DFT results

* Sc2HfGa (space group P4/mmm): r2SCAN+SOC D(E) averaged from about 0.2 eV below to about 0.2 eV above EF 0.885 states/eV per atom
* Co2Pt3Cu (space group P4/mmm), (101) surface, 5.2 Å film: HSE12 (remark: doubtful: it includes the strain energy of another functional's geometry) surface energy σ 1.92 J/m^2
* Cd2Hg2Mg3Zn3Se10 (space group Pm): HSE06 E_onset (α = 10 μm⁻¹) 3.049 eV, reflectance at 589 nm 23.48 %, real part of the complex refractive index at 589 nm 2.855, extinction coefficient κ (λ = 589 nm) 0.250, real part of the complex refractive index at 193 nm 2.548
* CoNi6Cu (space group P4/mmm), Ag on the Ni site (next to 4 Co and 8 Ni), 1 of 24 replaced: N12 (remark: doubtful: it includes the strain energy of another functional's geometry) energy of substitution 1.22 eV
* BaSrIrGa (space group Cm): r²SCAN Debye temperature (elastic) 114.8 K
* PtNiCuRu (space group Imm2): PBEsol formation energy 0.13 eV/atom
* CaCrNiAs2 (space group I-4m2), Cu on the Cr site, 1 of 5 replaced: r²SCAN (remark: doubtful) energy of substitution 0.74 eV
* Rb2MgHF3, (100)-oriented film, approximately 10 Å in thickness, {100}-oriented with respect to the parent tetragonal axes: r²SCAN theoretical energy band gap 4.40 eV
* K2FeO6I (space group Fm-3m), neutral Fe vacancy, 40-atom simulation cell: r2SCANh (remark: not the ground state) theoretical energy separation between the highest filled and lowest empty states 0.000 eV, total magnetic moment per cell 18 μB, maximum local spin moment 4.124 μB
* PdCu8, (100)-oriented film, parent-cubic {110} orientation, thickness of about 12 Å, with replacement of the outermost copper by zinc: WC D(E) averaged from about 0.2 eV below to about 0.2 eV above EF 0.324 states/eV per atom
* TiAu2(101) surface (space group I4/mmm), t_film = 6.3 Å: PBEsol magnetic moment 0.16 μB per atom
* Au3GeSb(100) surface (space group P-1), t_film = 8.5 Å: PBEsol+D3(BJ) vacuum work function 4.46 eV
* HfRh2Co (space group P4/mmm), neutral Rh on the Hf site, 32-atom simulation cell: r²SCAN D(E) averaged from about 0.4 eV below to about 0.4 eV above EF 0.658 states/eV per atom, spin polarization ratio near the Fermi energy -35.12 %, total magnetic moment per cell 21.83 μB, maximum local spin moment 2.159 μB
* SrCaPt8B2 (space group P-31m), neutral Pt vacancy (6-fold site), 36-atom simulation cell: PBEsol D(E) averaged from about 0.4 eV below to about 0.4 eV above EF 0.484 states/eV per atom
* Y2Ti2O5S2 (space group I4/mmm), (101) surface, 7.4 Å film: HSE06 ionization potential (IP) 5.54 eV
* BaMg2AgZn (space group I4mm): r2SCAN-L D(E) averaged from about 0.4 eV below to about 0.4 eV above EF 0.667 states/eV per atom